compound & symmetry & case & method & remark & result \\
\hline
Al2 Ru1 & I4/mmm & uniaxial [110] strain of -2.25% & HSE06 hybrid DFT & - & E$_{strain}$ 7.342 meV atom⁻¹; uniaxial normal stress (compression negative) -7.731 GPa \\
Al1 As1 Ga2 Te3 & Cm & - & r2SCAN meta-GGA & - & lattice constant a 13.77 Å; unit-cell edge length b 4.127 Å; c-axis length 7.219 Å; ρ$_{calc}$ 5.116 g/cm3; mean nearest-neighbor separation 2.542 Å; conventional-cell β 98.88 deg \\
La2 Ni1 Zn1 & Amm2 & +3% biaxial strain parallel to (001), zero out-of-plane strain & HSE06 hybrid DFT & - & calculated band gap 0.00 eV \\
Au1 Cu6 Zn1 & P4/mmm & - & HSE06 hybrid DFT & doubtful: it includes the strain energy of another functional's geometry & heat of formation -0.06 eV/atom \\
Li1 Na1 Rb2 Te2 & P$\bar{4}$m2 & - & G0W0+BSE & - & refractive index at 589 nm including excitonic effects 2.205 \\
MgSnO3 & P21/m & - & rVV10 & - & heat of formation -2.07 eV/atom \\
La1 Li1 S1 Te1 & R$\bar{3}$m & - & DFT (PBEsol) & - & volume per atom 26.7 Å³ per atom \\
In1 Lu1 Y1 Zn1 & I4/mmm & - & DFT (PBEsol) & - & polycrystalline P-wave velocity 3.862 km s⁻¹; shear sound speed (polycrystalline) 2.175 km s⁻¹; Debye temperature (elastic) 254.1 K \\
La3 N2 Se1 & C2/m & - & MACE-MPA-0 (machine-learned potential) & - & volume per atom 21.6 Å³ per atom \\
HfZrPtSe6 & P3m1 & +1% biaxial strain in the (0001) plane, other dimensions held & r²SCAN+rVV10 & - & lowest zone-centre optic mode frequency (negative when imaginary) 18.91 1/cm \\
Ir3 Nb2 & Immm & - & PBEsol+DMFT & - & long-time d-shell moment in the paramagnet (maximum over sites) 0.060 μ_B; max. d-shell μ$_{inst}$ 1.702 μ_B; mass enhancement factor 1.045 \\
Au2 Br5 I3 Tl2 & P1 & - & rVV10 & - & lowest zone-centre optic mode frequency (negative when imaginary) 22.92 1/cm \\
P1 Pt1 Sr1 & P$\bar{6}$m2 & - & DFT (PBEsol) & - & DOS near E$_F$ (about ±0.2 eV) 0.422 states/eV per atom; mean carrier speed at the Fermi energy 6.627 10⁵ m/s \\
H6 Li1 Lu1 Ru1 & F$\bar{4}$3m & - & PET-OMAD-S (machine-learned potential) & - & heat of formation -0.46 eV/atom \\
Br3 Cl1 S4 Ti2 & P1 & same cell size and shape as Hf$_2$S$_4$Br$_3$Cl & r²SCAN+D3(BJ) & - & lowest zone-centre optic mode frequency (negative when imaginary) 70.34 1/cm \\
Cd1 Hg4 Se2 Te3 & Imm2 & biaxially strained by +1% in the (010) plane & SOGGA & - & volume per atom 32.1 Å³ per atom \\